Calculated properties

Formula  Symmetry  Case  Functional  Remark  Principal ¹⁷O hyperfine value (smallest in size) [MHz]  Principal ¹⁷O hyperfine value (middle in size) [MHz]  Principal ¹⁷O hyperfine value (largest in size) [MHz]  Core-polarization part of the isotropic ¹⁷O hyperfine coupling [MHz]
ferroelectric orthorhombic hafnium(IV) oxide  -  Mg–Ta complex (Mg_{Hf}–Ta_{Hf}), charge -2, spin 1/2, about C1 symmetry, nucleus: O with 3 Hf at 2.11 to 2.20 Å and 1 Ta at 2.24 Å, 2.24 Å from the atom with the most spin  HSE06 hybrid DFT  the electron may be partly the host's own  2.99  4.37  -8.09  1.92
hexagonal lanthanum sesquioxide  P-3m1, trigonal  Cr on the La site, charge -1, spin 2, about C1 symmetry, nucleus: O with 1 Cr at 2.11 Å and 5 La at 2.67 to 2.97 Å, 2.11 Å from the atom with the most spin  HSE06 hybrid DFT  -  0.23  -1.02  3.64  -0.13
monoclinic zirconium(IV) oxide  P21/c, monoclinic  Rh on the Zr site, charge -2, spin 1/2, about C1 symmetry, nucleus: O with 3 Zr at 2.04 to 2.20 Å, 4.63 Å from the atom with the most spin  HSE06 hybrid DFT  this charge is never the stable one  -0.78  -0.85  -2.81  0.47
α-quartz silicon(IV) oxide  P3221, trigonal  F–Zr complex (F_{O}–Zr_{Si}), charge 0, spin 1/2, about C1 symmetry, nucleus: O with 1 Si at 1.60 Å and 1 Zr at 1.93 Å, 1.93 Å from the atom with the most spin  HSE06 hybrid DFT  this charge is never the stable one  1.61  3.77  5.32  -1.00
hafnium zirconate  Pc, monoclinic  Mg–Ta complex (Mg_{Hf}–Ta_{Hf}), polar orthorhombic phase, Hf and Zr in alternate (001) planes, charge 0, spin 1/2, about C1 symmetry, nucleus: O with 1 Mg at 2.10 Å, 1 Hf at 2.27 Å and 1 Zr at 2.28 Å, with the most spin  HSE06 hybrid DFT  -  79.7  81.1  -304  109
alpha-aluminum(III) oxide  -  Pd on the Al site, charge 0, spin 1/2, about C1 symmetry, nucleus: O with 3 Al at 1.82 to 1.96 Å and 1 Pd at 2.14 Å, 2.14 Å from the atom with the most spin  HSE06 hybrid DFT  -  -49.6  -49.7  -127  20.6
argutite (germanium(IV) oxide)  -  As–Si complex (As_{Ge}–Si_{Ge}), charge 0, spin 1/2, about C2v symmetry, nucleus: O with 1 Si at 1.78 Å, 1 Ge at 1.93 Å and 1 As at 1.95 Å, 1.95 Å from the atom with the most spin, mean of 2 alike  HSE06 hybrid DFT  this charge is never the stable one  -70.8  -71.4  -123  12.9
beta-gallium sesquioxide  C2/m, monoclinic  Fe on the Ga site, charge -1, spin 2, on the Ga site with 6 O at a mean 2.00 Å, about Cs symmetry, nucleus: O with 2 Ga at 1.80 to 1.89 Å and 1 Fe at 2.08 Å, 2.08 Å from the atom with the most spin, mean of 2 alike  HSE06 hybrid DFT  -  -8.55  -10.4  -14.7  1.24